Calculated properties

With HISS, we obtain for a missing nitrogen atom paired with substitutional titanium on the silicon site in β-Si₃N₄ (N site type: 3 × Si at mean 1.73 Å, spin polarization 1 μB at q = 0 and 0 μB at q = -1) a mass-weighted lattice relaxation ΔQ between the 0 and -1 charge states of 2.02 amu^½ Å and a maximum ionic displacement between the 0 and -1 charge states of 0.19 Å.

Calculations on C on Si's site next to Cl on C's site in 4H-SiC [P63mc] (on the hexagonal site of C and the quasi-cubic site of Si, net spin 1 μB at charge +2 and 0 μB at charge +1, in a metastable form at charge +2) with HSE06 hybrid DFT yield a mass-weighted lattice relaxation ΔQ between the +2 and +1 charge states of 1.10 amu^½ Å and a maximum ionic displacement between the +2 and +1 charge states of 0.21 Å.

With HSE06 hybrid DFT, we obtain for a missing oxygen atom paired with substitutional nitrogen on the oxygen site in monoclinic HfO₂ (O sites: CN = 3 to Hf, d_avg = 2.08 Å, and CN = 3 to Hf, d_avg = 2.08 Å, M = 0 μB (q = +3), 1 μB (q = +2), metastable at q = +3) (remark: one charge is never the lowest (negative U)) a mass-weighted lattice relaxation ΔQ between the +3 and +2 charge states of 5.45 amu^½ Å and a maximum ionic displacement between the +3 and +2 charge states of 0.69 Å.